Calculated properties

At the r2SCAN level, Pt12AgSn3 intermetallic (P4/mmm) shows an electric field gradient (EFG) Vzz at silver nuclei of 0.55 ×10²¹ V/m² and an Ag-site field-gradient asymmetry parameter of 0.00.

According to r2SCAN, Ba2CaPt4Sn3 intermetallic (P-4m2) has an electric field gradient (EFG) Vzz at barium nuclei of -5.28 ×10²¹ V/m², a Ba-site field-gradient asymmetry parameter of 0.38, a magnitude of the Ba quadrupole coupling constant of 30.1 MHz, a highest ν_NQR(Ba) of 15.4 MHz, an electric field gradient (EFG) Vzz at calcium nuclei of 3.35 ×10²¹ V/m² and a Ca-site field-gradient asymmetry parameter of 0.00.

At the r2SCAN level, BaPd2GaAl2 intermetallic (Cmcm) shows an electric field gradient (EFG) Vzz at barium nuclei of -11.7 ×10²¹ V/m², a Ba-site field-gradient asymmetry parameter of 0.46, a magnitude of the Ba quadrupole coupling constant of 66.5 MHz, a highest ν_NQR(Ba) of 34.4 MHz, an electric field gradient (EFG) Vzz at palladium nuclei of -5.49 ×10²¹ V/m² and a Pd-site field-gradient asymmetry parameter of 0.63.

According to r2SCAN, YFePt6 intermetallic (P4/mmm) has an electric field gradient (EFG) Vzz at yttrium nuclei of 0.01 ×10²¹ V/m², an electric field gradient (EFG) Vzz at iron nuclei of -1.22 ×10²¹ V/m² and a Fe-site field-gradient asymmetry parameter of 0.00.

At the r2SCAN level, MoNi9In2 intermetallic (P4/mmm) shows an electric field gradient (EFG) Vzz at molybdenum nuclei of 3.12 ×10²¹ V/m², a Mo-site field-gradient asymmetry parameter of 0.00, a magnitude of the Mo quadrupole coupling constant of 1.66 MHz, a highest ν_NQR(Mo) of 0.497 MHz, an electric field gradient (EFG) Vzz at indium nuclei of 0.96 ×10²¹ V/m² and an In-site field-gradient asymmetry parameter of 0.00.

At the r2SCAN level, FePt4Cu3 intermetallic (P4/mmm) shows an electric field gradient (EFG) Vzz at iron nuclei of -2.33 ×10²¹ V/m² and a Fe-site field-gradient asymmetry parameter of 0.01.

At the r2SCAN level, RbTaTeO6 (P-31c) shows an electric field gradient (EFG) Vzz at rubidium nuclei of -4.35 ×10²¹ V/m², a Rb-site field-gradient asymmetry parameter of 0.00, a magnitude of the Rb quadrupole coupling constant of 14.0 MHz, a highest ν_NQR(Rb) of 7.02 MHz, an electric field gradient (EFG) Vzz at tantalum nuclei of 11.9 ×10²¹ V/m² and a Ta-site field-gradient asymmetry parameter of 0.00.

According to r2SCAN, Sr2SnO2Se2 (C2/m) has an electric field gradient (EFG) Vzz at strontium nuclei of 4.69 ×10²¹ V/m², a Sr-site field-gradient asymmetry parameter of 0.69, a magnitude of the Sr quadrupole coupling constant of 34.6 MHz, a highest ν_NQR(Sr) of 5.53 MHz, an electric field gradient (EFG) Vzz at tin nuclei of -23.8 ×10²¹ V/m² and a Sn-site field-gradient asymmetry parameter of 0.01.